Computed values

harmonic transition-state theory on optB88-vdW//rev-vdW-DF2 gives the reaction Ir(hfac)(CO)2* + O* → Ir(CF3C(O)CC(CF3)O)(CO)2* + OH* on Ir(211) precovered with 5.5 O per nm² (1.82 nm² cell, hfac: hexafluoroacetylacetonate) (remark: the same calculation in rev-vdW-DF2 missed its lab check on clean surfaces' barriers; the layer rearranges into a higher form than its reference, and a lower one may exist; the search may have missed a lower arrangement of the layer; may be too fast, as any rise to the separated fragments isn't counted) a log10 of the forward rate coefficient in s⁻¹ per surface site at 200 °C, for unit coverages of the reactants of 5.3, a log10 of the forward rate coefficient in s⁻¹ per surface site at 300 °C, for unit coverages of the reactants of 6.7 and a log10 of the forward rate coefficient in s⁻¹ per surface site at 400 °C, for unit coverages of the reactants of 7.7.
harmonic transition-state theory on r2SCAN+rVV10//rev-vdW-DF2 gives bond scission in Ti(CH$_{3}$)Cl$_{3}$* giving TiCl$_{3}$* and CH$_{3}$* on the Al-terminated (110) facet of Al$_{3}$Ti bearing 17.1 Al adatoms per nm² (1.4 nm² surface supercell) (remark: the same calculation in rev-vdW-DF2 missed its lab check on clean surfaces' barriers; the path may rise further; only an estimate, as no saddle converged; may be too fast, as any rise to the separated fragments isn't counted) a log10(k$_{f}$/s⁻¹) at 200 °C of 10.2, a log10(k$_{f}$/s⁻¹) at 300 °C of 10.5, a log10(k$_{f}$/s⁻¹) at 400 °C of 10.7 and a log10 of the reactive sticking coefficient at 300 °C of -1.9.